Simulation summary

When HfZr₂Co₂Pd₂As₄ in Pm is calculated with r²SCAN, the NN Co–As separation is 2.31 Å, the NN Pd–As separation is 2.48 Å, the NN Zr–As separation is 2.65 Å and the NN Hf–As separation is 2.72 Å. We ran r²SCAN on Pd₉Ag₂Sn in P4/mmm and found that its NN Pd–Ag separation is 2.78 Å, its first-neighbor distance r(Pd–Pd) is 2.78 Å and its NN Pd–Sn separation is 2.78 Å.